Simulation summary

We ran r²SCAN on an O vacancy with added F near the interface of SiO2 on Si0.75Ge0.25(001) strained to Si (z = 0.4 Å into amorphous SiO2, with z = 0 at interface 1) (remark: one site in one model; its depth differs with its charge; not checked against measurements) and found that its defect passivation energy with a reservoir of F2 molecules and a mid-gap Fermi level in Si0.75Ge0.25 (negative for an exothermic reaction) is -3.47 eV and its reaction energy of passivation by HF with 1/2 H2 released (negative if exothermic), EF at mid-gap of Si0.75Ge0.25 is -0.66 eV.
We ran r²SCAN on O vacancy with added F near the amorphous La2O3/amorphous SiO2 interface (z = 0.5 Å into amorphous La2O3, with z = 0 at interface 1) (remark: one site in one model; not checked against measurements) and found that its E_reaction (passivation, F2 reservoir) at EF = E_midgap of amorphous La2O3, negative for exothermic is -5.73 eV and its reaction energy of passivation by HF with release of 1/2 H2, Fermi level at midgap of amorphous La2O3 (negative = exothermic) is -2.92 eV.
We ran HISS on an N vacancy plus F close to the interface between Si3N4 and a polar face of GaN (amorphous Si3N4 on GaN(000-1) (N face), interface no. 2, 1.4 Å from the interface into the Si3N4) (remark: one site in one model; not checked against measurements) and found that its defect passivation energy with a reservoir of F2 molecules and a mid-gap Fermi level in GaN (negative for an exothermic reaction) is -4.12 eV and its reaction energy of passivation by HF with 1/2 H2 released (negative if exothermic), EF at mid-gap of GaN is -1.08 eV.